First-principles data

1. Sr4Y2(Se2)(P2Se6)Se4 (space group P-1): r²SCAN volume 31.1 Å³/atom
2. Zn3Mo2N4 (space group R-3m): r²SCAN volume 10.4 Å³/atom
3. Sb4B19O2N17Br5F (space group P1): r²SCAN+rVV10 volume 14.1 Å³/atom
4. As16O41 (space group P1): HSE06 calculated least direct gap 3.09 eV, calculated band gap with spin-orbit coupling 3.07 eV
5. Ti2Mn3CoGa2(100) surface (space group Pn-3m): r²SCAN surface energy 1.80 J/m2
6. CrWN2 (space group P-3m1): r²SCAN shear modulus 217.7 GPa, Young's modulus 535 GPa
7. VMn3Al2 (space group P-3m1): r²SCAN density 5.30 g/cm³, energy above competing phases -3 meV/atom, cohesive energy 3.94 eV/atom, states at Fermi level 0.19 per eV per atom
8. Al2HfN3 (space group P-3m1): r²SCAN formation energy -1.45 eV/atom
9. MnFePd2 (space group Cmmm): r²SCAN shear modulus 65 GPa, Young's modulus 170 GPa
10. BeGaSiP3 (space group R3m): r²SCAN+rVV10 density 3.09 g/cm³, energy above competing phases 134 meV/atom, cohesive energy 4.07 eV/atom, states at Fermi level 0.03 per eV per atom
11. Ca2MgP2 (space group Cmc21): r²SCAN net magnetic moment 0.00 μB/atom
12. Co2Zr2TaN5 (space group Cm): r²SCAN density 8.28 g/cm³, cohesive energy 6.37 eV/atom
13. Ag2ZnSnS3 (space group C2/c): r²SCAN+rVV10 formation energy -0.42 eV/atom
14. Mn2Fe (space group I4/mmm): r²SCAN density 7.06 g/cm³, cohesive energy 3.66 eV/atom, states at Fermi level 0.718 per eV per atom
15. WFe (space group Pm-3m): r²SCAN magnetisation μ0M in r2SCAN 0.83 T
16. YAl3O6 (space group Pc): r²SCAN net magnetic moment 0.00 μB/atom